Calculated properties

4H-silicon carbide, B-Sc pair (B_Si–Sc_Si), 4H polytype, charge 0, C1 symmetry, local vibrational mode: the highest of 3, mainly a stretch of C-B by r2SCAN meta-GGA (remark: may lie within the host's longitudinal optical band) => share of the mode's kinetic energy (on the defect's B) 0.35, share of the mode's kinetic energy (on a C 1.61 Å from the defect's B) 0.24, share of the mode's kinetic energy (on a nearby C) 0.15, share of the mode's kinetic energy (on a C 1.68 Å from the defect's B) 0.03, share of the mode's kinetic energy (on a C 1.67 Å from the defect's B) 0.03, angle of the motion from the c axis (for the defect's B) 62 degrees
α-cristobalite SiO2(101) with OSiMe3 and OH coverages of 2.4 and 2.4 nm⁻², F atom (in F3S; bonded to S; F-S 1.59 Å) of reacted SF4 (split into CH3F3S (with CH3 from the slab, with no bond to the surface) and F (on Si)), coverage 0.61 per nm² by r2SCAN+rVV10 (remark: one of several forms of this termination; other products may be lower) => height above the adsorbate-free surface's top heavy atom 1.6 Å
single Cu atom adsorbed at an A-type, square-microfaceted step of Os(0001) by transition-state theory on PBEsol with r2SCAN+rVV10's prefactor (remark: the same calculation in r2SCAN+rVV10 missed its lab check on barriers) => rate per path of hopping along the step's foot (25 °C) 20 s⁻¹, rate per path of hopping along the step's foot (100 °C) 4100 s⁻¹, rate per path of hopping along the step's foot (250 °C) 1.8e+06 s⁻¹, rate per path of hopping along the step's foot (400 °C) 5.2e+07 s⁻¹
zinc-blende GaAs (space group F-43m), Ga on As's site next to interstitial Li, charge 0, Cs but nearly C3v symmetry, local vibrational mode: the highest of 4, mainly a stretch of Ga-Li by r2SCAN meta-GGA (remark: a nearby empty level may soften the modes too much) => harmonic wavenumber 398 cm-1, harmonic wavenumber (64-site cell, one k-point) 405 cm-1, harmonic wavenumber (⁶Li in place of ⁷Li at the defect's Li) 426 cm-1
sublimation Ta2(OiPr)8(OMe)2(s) → Ta2(OiPr)8(OMe)2(g), molecular crystal, space group P-1, 1 formula unit per primitive cell by rev-vdW-DF2 (remark: this method missed its lab check on differences between like compounds) => change in zero-point energy on sublimation -1.4 kJ/mol
NH3* + F* → NH2* + HF* on Al/Cu-terminated θ-CuAl2(101) by optB88-vdW//rev-vdW-DF2 (remark: not checked against measurements) => reaction energy (each species adsorbed separately) 1.24 eV
clean Rh(111) surface, band of the symmetric C-H stretch of CH3 bonded to C (the higher in wavenumber of 2 such; one mode per cell) at the reacting site after the step ZnEt2 → ZnEt* + Et*, 1.0 nm² cell by r2SCAN+rVV10 (remark: not checked against measurements; the product may have lower forms) => infrared intensity (per cell, field normal to the surface) 0.2 km/mol
slab model of the orthorhombic Pca21 Hf0.5Zr0.5O2 (101) surface (free-standing, 8 cation layers), polar axis c, Hf and Zr in alternate planes, at +1.5% biaxial strain, with 1 × (OH⁻ added on the positive face and H⁺ added on the negative face) per 38 Å² cell by r2SCAN+rVV10 (remark: not checked against measurements) => mean cation Bader charge in cation layer 1 (counted from the polarization's positive face) 2.63 e, mean cation Bader charge in cation layer 2 (counted from the polarization's positive face) 2.64 e, mean cation Bader charge in cation layer 3 (counted from the polarization's positive face) 2.67 e, mean cation Bader charge in cation layer 4 (counted from the polarization's positive face) 2.67 e, mean cation Bader charge in cation layer 5 (counted from the polarization's positive face) 2.68 e, mean cation Bader charge in cation layer 6 (counted from the polarization's positive face) 2.67 e
the reaction CH3CH(CH3)OH* → CH3CH(CH3)O* + H* on Co(0001) by RPBE//rev-vdW-DF2 (remark: not checked against measurements) => reaction energy (each species adsorbed separately) -0.53 eV
GaN(0001) with F at three quarters of a monolayer relative to the top Ga layer, etch step *GaF2 + *N + HF(g) + H2O(g) → *GaF2-F + *N-H + H2O(g), where F is shared with Ga (HF splitting its H-F bond over GaF2 and N, with H2O as the proton's relay), 1.05 nm² cell by ωB97M-V//r2SCAN+rVV10 (remark: not checked against measurements; the polar slab has an unscreened field) => co-adsorption energy of both molecules before reaction (negative if bound) -3.04 eV
reaction Ir(acac)(CO)2* → Ir(acac)(CO)* + CO* on Ir(211) precovered with 1.6 acac per nm², 1.82 nm² cell, acac: acetylacetonate by RPBE//rev-vdW-DF2 (remark: the layer rearranges into a higher form than its reference, and a lower one may exist; the layer has a lower arrangement that the search missed; the search may have missed a lower arrangement of the layer; the top lies below the separated reactants or products) => activation barrier from the adsorbed reactant -0.07 eV
reaction 1/2 [Cu(Me-amd)]2(g) + 1/2 Al(CH3)3(g) → Cu(s) + 1/2 Al(Me-amd)(CH3)2(g) + 1/2 HMe-amd(g) + 1/4 C2H4(g), HMe-amd: N,N'-dimethylacetamidine, Me-amd: N,N'-dimethylacetamidinate by RPBE//rev-vdW-DF2 (remark: this method missed its lab check, putting depositions too far uphill) => electronic reaction energy -0.98 eV, reaction free energy with each gas at 1 bar (200 °C) -1.18 eV, reaction free energy with each gas at 1 bar (300 °C) -1.23 eV, reaction free energy with each gas at 1 bar (400 °C) -1.27 eV
amorphous HfO2 with 6.7 OH per nm², C atom (in CHF2; bonded to H and 2 F, and to O of the surface) of reacted CF2 (turned into CHF2 (with H from the slab, on Hf and O)), coverage 0.84 per nm² by r2SCAN+rVV10 (remark: one small patch, and a learned potential made the glass; other products may be lower) => bond length C-H 1.09 Å, shortest bond length C-F 1.37 Å, longest bond length C-F 1.46 Å, bond length C-O (to the surface) 1.30 Å, height above the adsorbate-free surface's top heavy atom -0.3 Å
niobium carbide (NbC) (space group Fm-3m, No. 225), Be substitutional on Nb (Be_Nb) by r2SCAN meta-GGA => Bader charge of Be 1.71 e, magnetic moment of Be 0 μB, relaxation volume -2.7 Å³, shortest Be-C distance 1.88 Å
SiClCH3* decomposition to CH3* and SiCl* over the Si-terminated (210) facet of HfSi (lattice parameters ordered b < c < a) by optB88-vdW//rev-vdW-DF2 (remark: the same calculation in rev-vdW-DF2 missed its lab check) => activation barrier from the adsorbed reactant 1.21 eV
α-alumina, Ag interstitial defect (Ag_i), net spin 2 μB at charge +3 and 1 μB at charge +2 by HISS (remark: the same atoms are lower as another defect; such values missed their lab check) => emission width at 0 K (electron capture at charge +3) 0.72 eV
wurtzite Al0.67Sc0.33N containing 16.7 at.% yttrium relative to total cations, (0001) film at -3% biaxial strain, one quasi-random Al24Sc16Y8N48 cell, lowest unconstrained path found for polarization reversal in 48 formula units by DFT (PBEsol) (remark: not checked against measurements) => switching barrier 54.8 meV per formula unit
clean Ag(111) surface, etch step CHF3(g) → CHF2 (on 1 Ag) + F (on 3 Ag) (CHF3 breaking its C-F bond), 1.15 nm² cell by rev-vdW-DF2//r2SCAN+rVV10 (remark: not checked against measurements) => activation barrier (from the adsorbed state) 1.93 eV, transition-state energy (relative to the separated reactants) 1.79 eV, reverse barrier 0.81 eV, overall barrier (largest rise from any state to a later one) 1.93 eV
Ge-H bond cleavage of cluster GeH2(SiH3)-H (SiGe model) by OH⁻(aq) with N(CH3)4⁺(aq), 3 further explicit waters, etchant at 1 mol/L, its parts already together, direct path with no adduct by PBE0-D3(BJ)/SMD//B3LYP-D4 (remark: this method missed its lab check) => Gibbs energy of the reactant complex relative to the separated reactants (25 °C) 22.3 kJ/mol, Gibbs energy of the intermediate relative to the separated reactants (with the bond broken and a new group on the center, 25 °C) 105.5 kJ/mol, Gibbs energy of the product complex relative to the separated reactants (25 °C) 18.6 kJ/mol
Na2Si2O5 in non-crystalline form, reaction Si-O + HF → Si-F + H-O of one molecule with one Si-O bond, at one 1.57 Å bond picked for a low transition state, with the attacked Si bonded to 4 O, and the leaving O to 1 Si and 3 Na at angles of 94°, 99° and 127° to the bond by r2SCAN+rVV10 (remark: a learned potential made the glass; the attacked bond doesn't fully break) => calculated gap of the cell at Γ (in the product) 4.05 eV
amorphous Ga-Zn oxide (Ga:Zn = 1:1), O atom (bonded to 2 Ga and 1 Zn; 3.74 Å from the defect) at an O vacancy (charge 0; the missing O was bonded to 1 Ga and 2 Zn; nearest metals Ga at 1.4 Å, Zn at 1.5 Å, Zn at 1.8 Å, Ga at 3.3 Å and Ga at 3.4 Å) by r2SCAN meta-GGA (remark: not checked against measurements; a learned potential made the glass; with the core hole its sign may differ) => initial-state O 1s binding-energy shift (relative to its element's mean in the defect-free film) 0.01 eV, initial-state O 1s binding-energy shift (relative to the same atom without the defect) -0.07 eV
GaN(0001)-(2×2)-Ga_ad, clean surface, neutral Sb atom on N's site, 1.05 nm² cell by rev-vdW-DF2//r2SCAN+rVV10 (remark: r2SCAN+rVV10 missed its lab check; a structure isn't fully relaxed; includes a rearrangement of the surface; its electronic state is in doubt) => segregation energy from the sixth atomic layer to the second atomic layer (negative if favourable) -3.36 eV
monoclinic ZrO2 (space group P21/c), Ni on Zr's site, net spin 2 μB at charge -2 and 1 μB at charge -3 by HISS (remark: such values missed their lab check) => relaxation energy (charge -2, from the geometry of charge -3) 1.53 eV
one sulfur atom introduced into the amorphous W2N structure, mean over cells, no tunneling by PBEsol + harmonic transition-state theory on rescaled r2SCAN geometries and vibrations (remark: not checked against measurements; a site's energy may be too low, if the glass itself settled; the glass itself settled at a saddle, which makes this unsure; a cell of the glass isn't fully settled; the settled glass's own saddles weren't calculated, which makes the barrier unsure; a most stable site has a host atom moved to another place, and a lower one may have been missed; mostly host atoms move at a saddle, so the prefactor is poor; an unconverged hop may be higher; leaves out a cell with no converged saddle; for H in metallic glasses such barriers are mostly above the measured ones; a learned potential made the glass; may be off by several orders of magnitude) => log10 of the diffusivity in m²/s (25 °C) -68.3, log10 of the diffusivity in m²/s (100 °C) -55.9, log10 of the diffusivity in m²/s (400 °C) -33.9
zinc-blende-type GaN alloyed with Sr and Si at cation fractions of 4.17% and 4.17%, respectively, stress-free, one quasi-random Ga44Sr2Si2N48 cell by r2SCAN meta-GGA (remark: not checked against measurements) => lattice constant a 4.527 Å
alpha-beryllium oxide, Re substitutional on Be (Re_Be), with the pure elements as reservoirs by HSE06 hybrid DFT (remark: an unsure finite-size correction; a hybrid suits this metal reservoir poorly; not checked against measurements) => formation energy with Fermi level at valence band top (charge -5) 50.65 eV
supported tantalum cluster of 5 atoms on uncovered CoSi2(111) (Si-Co-Si trilayer-terminated), unreacted with the surface by r2SCAN+rVV10 (remark: this method missed its lab check; a larger cell may hold a lower, longer shape) => energy of the heaped or upright form less the flat-lying form 0.46 eV
TaN (space group P-6m2), P trapped at a vacancy of Ta, P next to 2 N by r2SCAN+rVV10 on rescaled r2SCAN geometries (remark: not checked against measurements; the small cell strains the interstitial, raising its energy) => binding energy of interstitial P to the vacancy (positive if they attract, without zero-point energy) 5.85 eV, binding energy of interstitial P to the vacancy (positive if they attract, with zero-point energy from r2SCAN) 5.90 eV
iridium monosilicide (IrSi) (space group Pnma, No. 62), K substitutional on Si (K_Si), rich limits set by the pure elements or spontaneous vacancies, ignoring other compounds by r2SCAN meta-GGA (remark: not checked against measurements; may not be converged with the cell's size) => solution energy (Ir-rich, K from bulk K) 4.63 eV, solution energy (Si-rich, K from bulk K) 6.10 eV
a-InGaO (In:Ga = 1:5), O atom (bonded to 3 Ga; 2.76 Å from the defect) at an O vacancy holding one H (charge +1; as H on metal; the missing O was bonded to 3 Ga; nearest metals Ga at 2.0 Å, Ga at 2.1 Å, Ga at 2.2 Å, In at 3.5 Å and In at 3.7 Å) by r2SCAN meta-GGA (remark: such values missed their lab check; a learned potential made the glass) => quadrupole coupling C_Q of ¹⁷O 4.67 MHz, field-gradient asymmetry η 0.69
F- and NH-terminated amorphous Si3N4 (4.3 and 4.3 per nm², respectively), surface N atom (bonded to H and Si, and to C of the adsorbate; 0.2 Å below the adsorbate-free surface's top heavy atom) beside reacted CO (inserted into a surface Si-N bond), coverage 0.86 per nm² by PBEsol ΔSCF on r2SCAN+rVV10 geometries (remark: its lab check passed, but had no case like this; one small patch, and a learned potential made the glass; the surface is metastable, as it has a lower form; other products may be lower) => core-level N 1s binding energy (from the vacuum level of the adsorbate-free surface, calibrated to one measured line) 403.99 eV, core-level N 1s binding-energy shift (relative to the substrate's own line) 1.05 eV
formation of Al(CH3)2* and CH3* from Al(CH3)3* on molybdenum (321) precovered with N(CH3)2 at an areal density of 3.6 × 10¹⁴ cm⁻², 1.11 nm² cell by harmonic transition-state theory on optB88-vdW//rev-vdW-DF2 (remark: the same calculation in rev-vdW-DF2 missed its lab check on clean surfaces' barriers; the layer rearranges into a higher form than its reference, and a lower one may exist; may be too fast, as any rise to the separated fragments isn't counted) => log10 of the reaction probability per collision from the gas (300 °C, if the layer doesn't block it) -3.7